1. LuAlO3 (R3c): r2SCAN meta-GGA calculated E_gap 6.07 eV
2. Al18O32Zn5 (R3m, No. 160): HSE06 hybrid DFT calculated E_gap 5.99 eV
3. AgB3KLa2NaO9 (Ima2, No. 46): HSE06 hybrid DFT calculated E_gap 4.00 eV
4. Al6Mg6O20SrTi2 (R-3, No. 148): r2SCAN+U calculated E_gap 4.23 eV
5. Cu2Se4SiZn (I-4, No. 82): HSE06 hybrid DFT calculated E_gap 1.93 eV [measured: Cu2Se4SiZn (orthorhombic, wurtzite-derived, Pmn21): band gap 2.2 eV]
6. Ca2Ge3O8 (C2/m, No. 12): HSE06 hybrid DFT calculated E_gap 5.06 eV
7. SiSe2 (P42/nmc): HSE06+D3 calculated E_gap 1.80 eV [measured: SiSe2 (phase not stated): band gap 2.4 eV]
8. BrLa4Ni15 (R-3m, No. 166): r2SCAN meta-GGA calculated E_gap 0.00 eV
9. AsB2P (I-42d, No. 122): HSE06 hybrid DFT calculated E_gap 1.86 eV
10. Cu2SeSiTe2 (Cc, No. 9): r2SCAN+rVV10 calculated E_gap 0.25 eV
11. MgAg7BeIn23As16Se16 (P-42m): HSEsol calculated E_gap 0.64 eV
12. SrGeTe2 (R-3m): r2SCAN+rVV10 calculated E_gap 1.78 eV
13. Ca2MnO4 (Pbam): HSE06 hybrid DFT calculated E_gap 2.93 eV
14. NbO2 (P2_1/c, No. 14): HSE06 with spin-orbit coupling calculated E_gap 1.16 eV [measured: NbO2 (I41/a): band gap 0.88 eV]
15. KLiO (Cmce, No. 64): HSE06 hybrid DFT calculated E_gap 4.00 eV
16. InNNb2 (P6_3/mmc, No. 194): r2SCAN meta-GGA calculated E_gap 0.00 eV